First-principles data

PBEsol+SOC run on MoFe2Pt3 in P4/mmm, #123 finished: density of states within about 0.2 eV of the Fermi level = 0.697 states/eV per atom, largest spin moment on one atom = 2.863 μB, largest orbital moment on one atom, in size = 0.073 μB
r²SCAN run on Y4InSnC2 in P-6m2, #187, Si-on-In substitution (Si_In), on 1 of 4 sublattice sites finished: lattice constant a = 3.635 Å, lattice constant c = 15.81 Å, change in volume per atom = -0.641 %
MS-B86bl run on TaAl6 (101) surface in I4/mmm, #139, 8.4 Å thick layer (remark: doubtful: it includes the strain energy of another functional's geometry) finished: surface energy = 1.46 J/m²
r²SCAN run on Ta2NbP, (010) film, around 14 Å in thickness, indices relative to the ordered structure's axes finished: density of states within about 0.2 eV of the Fermi level = 0.630 states/eV per atom
GGA-PBEsol run on VCo2B4 in Immm finished: density of states within about 0.4 eV of the Fermi level = 0.413 states/eV per atom
optB86b-vdW run on Ag2SnSe3 in Fdd2, #43, neutral Ag vacancy (V_Ag) (site 3 of 3), relative to the pure elements, supercell of 24 atoms (remark: doubtful: it includes the strain energy of another functional's geometry) finished: formation energy = 0.22 eV
HSE run on CoPt3Ni2Al5Cd in P1, #1, large pair separation (remark: not the ground state; doubtful: it includes the strain energy of another functional's geometry) finished: interaction energy of the pair (negative for attraction) = 0.102 eV
GGA-PBEsol run on VCrRuGa (110) surface in F-43m, #216, 4.2 Å thick layer (remark: doubtful) finished: surface energy = 2.26 J/m²
PBEsol+D3(BJ) run on ordered Ga0.75Al0.25P in I212121, #24, neutral P vacancy (V_P) (next to 4 Ga), supercell of 32 atoms (remark: doubtful: the moment doesn't fit the electron count, so bands are partly filled on this k-mesh) finished: computed widest gap near the Fermi level = 0.417 eV, computed gap between filled and empty levels = 0.000 eV
r²SCAN run on Zr3Ta2AlC2 in P3m1, Zn substituting for Al, 1 in 4 finished: lattice constant a = 3.199 Å, lattice constant c = 14.98 Å, mean distance from the doped site to its 12 nearest neighbours = 3.069 Å, change in volume per atom = -0.011 %
LDA run on ordered GaAs0.8Sb0.2 in I-4, #82, Pb-on-Ga substitution (Pb_Ga) (next to 4 As), on 1 of 20 sublattice sites finished: computed gap between filled and empty levels = 0.000 eV
MACE-MPA-0 (machine-learned potential) run on RhPd3 in Pm-3m, #221, neutral Rh-on-Pd antisite (Rh_Pd), 32-atom supercell, Rh-rich conditions finished: formation energy = 0.19 eV